{"formula": "interfacial Cl in the Ru(0001)/Ti(0001) coincidence cell", "case": "one solute atom per 1.01 nm², matched at 16:13 surface cells, rotated by 13.9°, Ti strained by 2.2% and 2.2%", "xc": "DFT-r2SCAN", "remark": "not checked against measurements; an idealized interface, with no sites tried inside the Ti; a lower structure may exist; a lower, rearranged form isn't counted", "min E_seg vs. substitutional solute in bulk Ru (E_seg < 0: segregation favored) [eV]": -1.86}
{"formula": "Mg at the coincidence interface of Ru(0001) with N-terminated wurtzite AlN(000-1)", "case": "one solute atom per 0.76 nm², matched at 4:3 surface cells, rotated by 30°, AlN strained by 0.5% and 0.5%", "xc": "RPBE", "remark": "not checked against measurements; an idealized interface, with no sites tried inside the AlN", "min E_seg vs. substitutional solute in bulk Ru (E_seg < 0: segregation favored) [eV]": -1.65}
{"formula": "S at the (20-21)[1-210] symmetric tilt grain boundary in hcp Ru", "case": "substituting on the most open Ru site, one solute atom per 0.72 nm²", "xc": "DFT-r2SCAN", "remark": "this method missed its lab check", "segregation energy from substitutional solution in bulk ruthenium (negative when the solute is bound) [eV]": -0.86}
{"formula": "Al at the coincidence interface of Ru(0001) with TiN(001)", "case": "substituting on the most compressed Ru site, one solute atom per 1.01 nm², matched at 16:11 surface cells, rotated by 4.3°, TiN strained by 3.1% and -0.2%", "xc": "DFT-r2SCAN", "remark": "not checked against measurements; an idealized interface, with no sites tried inside the TiN", "segregation energy from substitutional solution in bulk ruthenium (negative when the solute is bound) [eV]": -0.42}
{"formula": "Zn at the Ru(0001)/Ta-terminated WC-type TaN(0001) coincidence interface", "case": "one solute atom per 1.01 nm², matched at 16:13 surface cells, rotated by 13.9°, TaN strained by 2.2% and 2.2%", "xc": "DFT-PBEsol", "remark": "not checked against measurements; an idealized interface, with no sites tried inside the TaN", "min E_seg vs. substitutional solute in bulk Ru (E_seg < 0: segregation favored) [eV]": -0.60}
{"formula": "Re segregated to the coincidence interface between Ru(0001) and O-terminated alpha-quartz SiO2(0001)", "case": "one solute atom per 0.82 nm², matched at 13:4 surface cells, rotated by 13.9°, SiO2 strained by -0.9% and -0.9%", "xc": "RPBE", "remark": "not checked against measurements; an idealized interface, with no sites tried inside the SiO2", "min E_seg vs. substitutional solute in bulk Ru (E_seg < 0: segregation favored) [eV]": -0.28}
{"formula": "Ru(0001)/double-layer graphene coincidence interface containing Al", "case": "one solute atom per 0.82 nm², matched at 13:16 surface cells, rotated by 13.9°, graphene strained by -1% and -1%", "xc": "RPBE+D4", "remark": "not checked against measurements; an idealized interface, with no sites tried inside the graphene; its dispersion energy is unsure; its electronic state is unsure", "min E_seg vs. substitutional solute in bulk Ru (E_seg < 0: segregation favored) [eV]": -0.93}